First-principles data

ZrSiO4 (I41/amd), Rh on Zr's site by DFT-r2SCAN (remark: the spin is unsure) -> local magnetic moment on the Rh atom in charge state +2, within its PAW sphere 1.19 μ_B, local magnetic moment on the Rh atom in charge state +1, within its PAW sphere 1.12 μ_B, local magnetic moment on the Rh atom in charge state 0, within its PAW sphere 0.66 μ_B, local magnetic moment on the Rh atom in charge state -4, within its PAW sphere 1.02 μ_B